First-principles data

| crystal | space group | system | theory | remark | result | measured |
|---|---|---|---|---|---|---|
| NiFeO2 | C2/m | -1.5% strain applied along the [010] axis | GGA-PBEsol | - | atomic volume 9.0 Å^3/atom | - |
| MnNi4In | P63mc | - | GGA-PBE | - | net magnetization 0.88 μB/atom | - |
| RuO2 | Fm-3m | - | SCAN | doubtful: it includes the strain energy of another functional's geometry | energy difference ΔE vs. the rutile-type polymorph 155.5 meV atom⁻¹ | - |
| SnZnO2 | P4mm | - | r2SCAN+rVV10 | - | calculated Eg (direct) 2.067 eV | - |
| Pb5HfC3Ge3 | P3m1 | at 2 gigapascals | r2SCAN+rVV10 | - | density of electronic states g(E) within roughly 0.4 eV on either side of the Fermi level 0.425 states/eV per atom | - |
| Co4CdCaO8 | F-43m | at 5 gigapascals | GGA-PBE | - | cell parameter a 8.381 angstrom; ρ_calc 5.825 g/cm3; mean nearest-neighbour distance 1.956 angstrom; minimum first-shell distance around Cd 2.122 angstrom; distance from Cd to its farthest first-shell neighbor 2.122 angstrom; change in cell volume -2.643 % | - |
| SnS2 | I-42d | - | PBE+D3(BJ) | - | relative energy vs. the Fd-3m polymorph 109.0 meV atom⁻¹ | - |
| MoS2 | - | sheet, +4.5% biaxial strain in its plane | REBO (force field) | - | min. optical phonon freq. at Γ (imag. as negative) 276.8 cm^-1 | - |
| ordered Ca3P0.5As1.5 | R-3m | - | HSE06 hybrid DFT | - | calculated Eg 1.52 eV | - |
| SnSi7 | Amm2 | - | DFT-LDA | without LO-TO splitting | highest Γ-point phonon frequency 498 cm^-1 | - |
| body-centered tetragonal ZnO | - | - | r2SCAN meta-GGA | - | electron band mass 0.20 m0 | ZnO (P63mc): electron mass = 0.27 m_e (mean value) |
| NiPdCo2Ge4 | Pm | - | GGA-PBE | - | density of electronic states g(E) within roughly 0.2 eV on either side of the Fermi level 0.427 states/eV per atom | - |